Calculated properties

SevenNet-l3i5 (machine-learned potential) gives PdNiGeSi (010) (space group Pmn2₁, #31) (film 17.2 angstroms in thickness) a surface energy of 0.98 J/m2.
PET-OMAD-S (machine-learned potential) predicts that NbMo₂ (0001) (space group P-3m1, #164) (film 5.6 angstroms in thickness) has a surface energy of 3.20 J/m2.
DFT (PBEsol) gives BaSrRuO₄ (100) (space group I4mm, #107) (film 9.7 angstroms in thickness) a surface energy of 1.11 J/m2.
DFT (PBEsol) gives KO₃Br (11-20) (space group R3m, #160) (film 8.9 angstroms in thickness) a surface energy of 0.16 J/m2.
revPBE+D3 predicts that the (11-20) surface of Cd2PCl (space group R3m) (6.5 Å film) has a surface energy of 0.41 J/m2.
optB88-vdW predicts that NbMo (100) (space group Cmmm, #65) (film 9.7 angstroms in thickness) (remark: doubtful: it includes the strain energy of another functional's geometry) has a surface energy of 3.23 J/m2.
DFT (PBEsol) gives cesium tin(IV) iodide double perovskite (111) (film 6.7 angstroms in thickness) a surface energy of 0.06 J/m2.
DFT (PBE) predicts that beta-molybdenum digermanide (001) (film 8.2 angstroms in thickness) (remark: doubtful: it includes the strain energy of another functional's geometry) has a surface energy of 1.35 J/m2.
DFT (PBEsol) gives ordered Zr₀.₄Ti₀.₆N (001) (space group C2/m, #12) (film 4.9 angstroms in thickness) a surface energy of 2.20 J/m2.
MACE-MPA-0 (machine-learned potential) predicts that HfWO₄ (100) (space group I-4m2, #119) (film 8.1 angstroms in thickness) has a surface energy of 0.82 J/m2.
WC gives the (010) surface of PdS₂ (palladium disulfide) (space group Pbca, #61) (film 8.4 angstroms in thickness) a surface energy of 0.70 J/m2.
MACE-MPA-0 (machine-learned potential) predicts that rutile tin dioxide (100) (film 7.2 angstroms in thickness) has a surface energy of 1.15 J/m2.
DFT (r2SCAN) predicts that the (11-20) surface of Sn2SbBr (space group P-6m2) (4.3 Å film) has a surface energy of 0.25 J/m2.
revPBE+D3 gives rutile germanium dioxide (110) (film 9.4 angstroms in thickness) (remark: doubtful: it includes the strain energy of another functional's geometry) a surface energy of 1.25 J/m2.
r2SCAN+rVV10 gives AlBN₂ (11-20) (space group P3m1, #156) (film 7.1 angstroms in thickness) (remark: doubtful: it includes the strain energy of another functional's geometry) a surface energy of 1.44 J/m2.
DFT (r2SCAN) gives Fe₂Co₅ (100) (space group C2/m, #12) (film 11.8 angstroms in thickness) (remark: doubtful: it includes the strain energy of another functional's geometry) a surface energy of 2.77 J/m2.
DFT-LDA predicts that CoNi (11-20) (space group R-3m, #166) (film 3.7 angstroms in thickness) (remark: doubtful: it includes the strain energy of another functional's geometry) has a surface energy of 3.32 J/m2.
SevenNet-0+D3(BJ) (machine-learned potential) gives the (110) surface of thortveitite (scandium disilicate) (film 10.2 angstroms in thickness) a surface energy of 1.14 J/m2.
PET-OMAD-S (machine-learned potential) gives ordered Mg₀.₄Zn₀.₆S (11-20) (space group R3m, #160) (film 3.9 angstroms in thickness) a surface energy of 0.44 J/m2.
vdW-DF2 predicts that the (0001) surface of TiTa2 (space group P-3m1) (11.3 Å film) (remark: doubtful: it includes the strain energy of another functional's geometry) has a surface energy of 2.46 J/m2.
DFT (PBE) predicts that the (001) surface of osbornite (titanium nitride) (film 14.7 angstroms in thickness) (remark: doubtful: it includes the strain energy of another functional's geometry) has a surface energy of 1.17 J/m2.
DFT (PBEsol) gives the (110) surface of Sb4Se3Te3 (space group P-1) (14.0 Å film) a surface energy of 0.32 J/m2.
DFT (PBEsol) gives the (100) surface of TiSi (titanium monosilicide) (space group Cmmm, #65) (film 7.2 angstroms in thickness) (remark: doubtful: it includes the strain energy of another functional's geometry) a surface energy of 1.72 J/m2.
DFT (r2SCAN) predicts that ordered Ta₀.₅Nb₀.₅As₂ (010) (space group Cm, #8) (film 5.1 angstroms in thickness) has a surface energy of 1.74 J/m2.
DFT (PBE) gives the (110) surface of TiVC2 (space group P4/mmm) (12.6 Å film) (remark: doubtful: it includes the strain energy of another functional's geometry) a surface energy of 1.27 J/m2.
PBE+D4 gives cubic silver oxide (111) (space group Pn-3m, #224) (film 8.1 angstroms in thickness) (remark: doubtful: it includes the strain energy of another functional's geometry) a surface energy of 0.72 J/m2.
SevenNet-l3i5 (machine-learned potential) gives InGaAlN₃ (100) (space group P2₁, #4) (film 4.9 angstroms in thickness) a surface energy of 1.43 J/m2.
PET-OMat-S (machine-learned potential) predicts that IrPd₂NiGe₂ (100) (space group P4/nmm, #129) (film 7.4 angstroms in thickness) has a surface energy of 1.26 J/m2.
MACE-MPA-0 (machine-learned potential) predicts that PdNi₂ (101) (space group I4/mmm, #139) (film 5.2 angstroms in thickness) has a surface energy of 1.90 J/m2.
DFT (PBE) gives the (10-10) surface of wurtzite ZnS (space group P63mc) (6.6 Å film) (remark: doubtful: it includes the strain energy of another functional's geometry) a surface energy of 0.36 J/m2.
DFT (PBE) predicts that ordered Zr₀.₂₅Ti₀.₇₅N (010) (space group C2/m, #12) (film 4.6 angstroms in thickness) (remark: doubtful: it includes the strain energy of another functional's geometry) has a surface energy of 2.74 J/m2.
DFT (r2SCAN) predicts that the (110) surface of Au (gold) (space group Fm-3m, #225) (film 17.2 angstroms in thickness) has a surface energy of 1.10 J/m2. As measured, Au (fcc, Fm-3m) has a mean surface energy of 1.4 J/m² (solid surface tension).